Computed values

## TS of the ligand exchange WHCl$_5$(g) + BH$_3$(g) → WH$_2$Cl$_4$(g) + BH$_2$Cl(g), singlet pathway, elementary step 2 of 2
ωB97X-V results
B-Cl distance (bond that the reaction forms): 1.79 Å
B-Cl Mayer bond order (bond that the reaction forms): 1.12